PBE0+SOC run on In₂MgSeSTe₂ (P1), P1-ordered, unlike-pair fraction 50% finished: calculated E_gap = 1.67 eV
DFT (PBEsol) run on Pt₃V₂ (Cmcm), using the V₂Ni₃ cell parameters finished: calculated E_gap = 0.00 eV
GFN1-xTB (tight binding) run on YZr₂Se₄ (P2/m) (remark: doubtful: it relaxed to a cell whose proportions differ from the given one's by over 8%) finished: calculated E_gap = 0.00 eV
HSEsol run on stibivanite (Sb2VO5) (C2/c), spins alternating (001) planes finished: calculated E_gap = 3.32 eV
HSE06 hybrid DFT run on C18H19Cl2FeN6O3S2 (Cc) finished: calculated E_gap = 1.88 eV
r²SCAN+D3(BJ) run on C₆H₆N₄O₂ (P1̄), +3% (001) biaxial strain, out-of-plane dimension fixed finished: calculated E_gap = 2.77 eV
DSH+SOC run on hanawaltite (Hg₇O₃Cl₂), +2% (001) biaxial strain, out-of-plane dimension fixed finished: calculated E_gap = 2.17 eV
HSE06+D3 run on Cd₃SiS₂F₆ (P3̄m1), using the Hg₃SiS₂F₆ cell parameters finished: calculated E_gap = 4.34 eV